Q: What does BEEF-vdW on rescaled rev-vdW-DF2 geometries give for a single Ga_N substitution 2.1 Å below the (100) surface of TiN (remark: the same calculation in rev-vdW-DF2 missed its lab check on pure metals; run without spin, though it may be magnetic)?
A: The substitution energy (Ga taken from gaseous GaH3 minus 3/2 H2, N returned to gaseous NH3 minus 3/2 H2) is 4.81 eV and the segregation energy (from the like site 4.3 Å deep, negative if this site is favored) is -0.29 eV.

Q: What does rev-vdW-DF2 give for an adsorbed Re monomer on graphene (remark: the same calculation in r2SCAN+rVV10 missed its lab check on metal adatoms; functionals disagree on its spin)?
A: The adsorption energy from the free atom (negative if bound) is -0.198 eV.

Q: What does rev-vdW-DF2 give for the dissociation step *COOH → *CO + *OH on the (100) facet of HfN terminated by both Hf and N (remark: not checked against measurements)?
A: The reaction energy (each species adsorbed separately) is -0.64 eV.

Q: What does HSE06 on r2SCAN geometries give for an O atom (bonded to 2 In and 2 Ga at 1.85 to 2.38 Å) in amorphous In-Ga-Zn oxide (In:Ga:Zn = 2:3:1) (defect-free, quenched sample 7) (remark: such values missed their lab check; a learned potential made the glass)?
A: The quadrupole coupling C_Q of ¹⁷O is -4.13 MHz.

Task: estimate the transition-state theory on HSE06//r2SCAN+rVV10 result for a single Na adatom on uncoated GaN(101̄0) (remark: the same calculation in r2SCAN+rVV10 missed its lab check on barriers; the prefactor is assumed, and may be tenfold off).
Answer: rate per path of hopping in the easiest direction (25 °C) 1.1e+10 s⁻¹, rate per path of hopping in the easiest direction (100 °C) 4.9e+10 s⁻¹ and rate per path of hopping in the easiest direction (250 °C) 2.9e+11 s⁻¹

Q: What does HSE06 give for a Ga vacancy near the interface of HfO2 on GaN(0001) (4.2 Å into the GaN from interface 2, the N face, (000-1), of GaN against HfO2, at a site bonded to 4 N) (remark: one site in one model; the defect moves or rebonds away from this site)?
A: The net spin moment (charge state +1) is 0.00 μB and the shortest distance across the vacancy, N-N (charge state +1) is 1.13 Å.

Q: What does LAK on r2SCAN geometries give for a Ga atom (bonded to 4 O; 3.48 Å from the defect) at an O vacancy holding one H (charge +1; as H on metal; the missing O was bonded to 1 In and 2 Ga; nearest metals Ga at 1.6 Å, Ga at 2.0 Å, In at 2.5 Å, Ga at 3.3 Å and Ga at 3.6 Å) in indium gallium oxide (amorphous, 1 In per 5 Ga) (remark: such values missed their lab check; a learned potential made the glass)?
A: The quadrupole coupling C_Q of ⁷¹Ga is -14.5 MHz.

Q: What does HSE06 give for Pb on Ga's site in β-Ga2O3 (C2/m) (charge 0, spin 1/2, on the Ga site with 6 O at a mean 2.00 Å, about Cs symmetry, nucleus: Pb with 6 O at 2.19 to 2.35 Å, part of the defect and with the most spin) (remark: this charge is never the stable one; the isotropic part lacks core polarization)?
A: The principal ²⁰⁷Pb hyperfine value (smallest in size) is 40015 MHz, the principal ²⁰⁷Pb hyperfine value (middle in size) is 40043 MHz and the principal ²⁰⁷Pb hyperfine value (largest in size) is 40054 MHz.

Q: What does HSE06 give for W on the Si site near the interface of Si₄O₅N₂ on Si(001) (1.4 Å into the amorphous Si4O5N2 from interface 2, at a site bonded to 1 N + 3 O) (remark: one site in one model; one charge is only metastable; includes a wider rearrangement of the stack; its rebonding leaves an atom further out short of a bond; this method missed its lab check)?
A: The transition level above valence band of Si (-1/-2) is 1.54 eV, the transition level below conduction band of Si (-1/-2) is -0.42 eV, the transition level above valence band of amorphous Si4O5N2 (-1/-2) is 3.80 eV and the transition level below conduction band of amorphous Si4O5N2 (-1/-2) is 2.20 eV.

Q: What does DD-PBE0 on HSE06 geometries give for the C-Sc pair (C_O–Sc_Hf) in ordered Hf₀.₅Zr₀.₅O₂ (Pc) (polar orthorhombic phase, Hf and Zr in alternate (001) planes, charge +2, spin 1/2, on the O site with 1 Hf and 2 Zr at a mean 2.11 Å, about C1 symmetry)?
A: The net spin on all the C atoms is 0.53 electrons, the net spin on all the Hf atoms is 0.00 electrons, the net spin on all the O atoms is 0.27 electrons, the net spin on all the Sc atoms is 0.08 electrons and the net spin on all the Zr atoms is 0.12 electrons.

Q: What does r2SCAN+rVV10 give for the reaction SiCl4 → SiCl3* + Cl* (dissociative adsorption) on bare Ge(100) surface with buckled (asymmetric) dimers ordered p(2×2) (1.28 nm² cell)?
A: The length of the new Si-Ge bond in the product is 2.36 Å and the length of the new Cl-Ge bond in the product is 2.21 Å.

Q: What does ωB97M-V//ωB97X-D3(BJ) give for the bimolecular gas-phase exchange SiF₂(CH₂CH₃)₂ + Zn(C₂H₅)₂ → SiF(CH₂CH₃)₃ + Zn(C₂H₅)F (remark: not checked against measurements)?
A: The activation enthalpy at 298 K (from separated reactants, singlet path) is 102.9 kJ/mol.

Task: estimate the RPBE//rev-vdW-DF2 result for the reaction Co(EtCp)2(g) + 14 O2(g) → Co(s) + 14 CO2(g) + 9 H2(g) (remark: this method missed its lab check, putting depositions too far uphill).
Answer: electronic reaction energy -54.40 eV, reaction free energy with each gas at 1 bar (200 °C) -59.81 eV, reaction free energy with each gas at 1 bar (300 °C) -60.68 eV and reaction free energy with each gas at 1 bar (400 °C) -61.58 eV

Task: estimate the r2SCAN+rVV10 result for planar-constrained layered-hexagonal Zn₀.₆₇Mg₀.₃₃O:Se (Se on 4.17% of anion sites) (stress-free, one quasi-random Zn32Mg16O46Se2 cell) (remark: not checked against measurements).
Answer: energy relative to the wurtzite phase 77.7 meV per formula unit

Q: What does rev-vdW-DF2 give for Ta(CH₃)₂(NH)Cl₂* + H* → Ta(CH₃)(NH)Cl₂* + CH₄* on the N-terminated ε-TaN(101̄1) surface (remark: this method missed its lab check; a lower path, on which other bonds change too, may exist; the barrier may be far too high, as the path may not begin at the reactant's lowest pose)?
A: The activation barrier from the separately adsorbed reactants is 2.05 eV.

Q: What does ωB97M-V/C-PCM//B3LYP-D4 give for HF₂⁻ attack on an YF₂(H₂O)-OY(OH)₂(H₂O) cluster representing Y₂O₃ with Y–O bond rupture in aqueous medium (3 further explicit waters, etchant at 1 mol/L, a path on which the metal first binds the new group) (remark: this method missed its lab check; another path, with a much lower barrier, may be taken instead; the metal has fewer neighbors than in many solids, so may react far more easily than its film; the metal may hold too few waters; ωB97M-V's barriers on metals are below measured ones; forms with a further bridge, which can be much lower, were left out)?
A: The Gibbs energy barrier at 25 °C (largest rise from the reactants or any minimum reached first) is 31.5 kJ/mol and the log10 of the Eyring rate per bond in s⁻¹ (25 °C, 1 mol/L of etchant) is 7.3.

Task: estimate the HSE06 result for a Li substitutional on Al (Li_Al) in zincblende aluminum monophosphide (with the pure elements as reservoirs) (remark: not checked against measurements).
Answer: formation energy with Fermi level in mid gap 2.52 eV, most stable charge with Fermi level in mid gap -2 e, formation energy with Fermi level at valence band top (charge +1) 3.21 eV, formation energy with Fermi level at valence band top (charge 0) 3.23 eV, formation energy with Fermi level at valence band top (charge -1) 3.90 eV and formation energy with Fermi level at valence band top (charge -2) 4.80 eV

Q: What does harmonic transition-state theory on r2SCAN+rVV10//rev-vdW-DF2 give for cyclo[CH(SiCl₂)CHCHCHCH](ads) → Cp(ads) + SiCl₂(ads) on tetragonal MoSi₂(110) with Mo/Si termination (remark: the same calculation in rev-vdW-DF2 missed its lab check on barriers)?
A: The log10 of the forward rate constant in s⁻¹ (200 °C) is 1.2, the log10 of the forward rate constant in s⁻¹ (300 °C) is 3.7, the log10 of the forward rate constant in s⁻¹ (400 °C) is 5.4 and the log10 of the backward rate constant in s⁻¹ (300 °C, per site at unit coverages) is 7.2.

Task: estimate the DD-PBE0 + transition-state theory with r2SCAN prefactors result for interstitial H in amorphous In-Ga-Mg oxide (In:Ga:Mg = 1:1:1) (154-atom sample no. 5) (remark: a learned potential made the glass; the activation energy is too high, to judge by measurements on In-Ga-Zn oxides).
Answer: log10 of the defect's diffusivity in cm²/s (at 100 °C, Fermi level at the conduction band minimum, with trapping at charge -1) -26.6, log10 of the defect's diffusivity in cm²/s (at 200 °C, Fermi level at the conduction band minimum, with trapping at charge -1) -21.0, log10 of the defect's diffusivity in cm²/s (at 300 °C, Fermi level at the conduction band minimum, with trapping at charge -1) -17.3 and log10 of the defect's diffusivity in cm²/s (at 400 °C, Fermi level at the conduction band minimum, with trapping at charge -1) -14.7

Q: What does PBEsol on HSE06 geometries give for the model's 2 O atoms bonded to two Al and one Ga in the amorphous Al2O3 in a stack of amorphous Al2O3 on amorphous In3GaZn2O8 (remark: atoms' shifts narrowly missed their lab check; one small model of the interface)?
A: The mean initial-state O 1s binding-energy shift (relative to the mean line inside the amorphous Al2O3) is 0.26 eV, the lowest initial-state O 1s binding-energy shift (relative to the mean line inside the amorphous Al2O3) is -0.12 eV and the highest initial-state O 1s binding-energy shift (relative to the mean line inside the amorphous Al2O3) is 0.63 eV.

Q: What does r2SCAN+rVV10 on rescaled r2SCAN geometries give for a P interstitial (Pᵢ) in cobalt monosilicide (CoSi) (P2₁3) (P takes a site of Si and pushes that atom out, under 1 bar of P2, if no compound forms) (remark: not checked against measurements)?
A: The log10 of the solubility in P atoms per host atom (100 °C) is -70.4, the log10 of the solubility in P atoms per host atom (400 °C) is -41.1 and the log10 of the solubility in P atoms per host atom (800 °C) is -27.5.

Q: What does r2SCAN+rVV10 give for a 2-atom Re nanocluster on a bare rutile TiO₂(110) support (lowest form found, unreacted with the surface) (remark: this method missed its lab check; rests on an intact structure that is metastable against reacting with the surface; depends on the slab's thickness)?
A: The binding energy per atom against isolated adatoms (positive if bound) is 1.58 eV and the energy to detach one atom as an isolated adatom is 3.15 eV.

Task: estimate the r2SCAN result for Ca diffusion via vacancies in rhodium monosilicide (RhSi) (Pnma) (on Si's site, paired with a vacancy of Si, axes b < a < c, rich limits set by the pure elements or spontaneous vacancies, ignoring other compounds) (remark: this method missed its lab check; an upper bound; diffusion in real samples may be far faster).
Answer: activation energy of diffusion with equilibrium vacancies (Rh-rich) 2.09 eV and activation energy of diffusion with equilibrium vacancies (Si-rich) 3.78 eV

Q: What does LC-ωPBE-D3(BJ)/SMD//B3LYP-D4 give for HO₂⁻-mediated Ge–H bond oxidation of the SiGe model cluster Ge(GeH₃)(SiH₃)₂–H in aqueous solution (3 further explicit waters, etchant at 1 mol/L, one-step oxidation) (remark: this method missed its lab check; the change with temperature is unreliable; ωB97M-V's barriers for Ge and SiGe are far above those from measured etch rates)?
A: The log10 of the Eyring rate per bond in s⁻¹ (80 °C, 1 mol/L of etchant) is -11.0.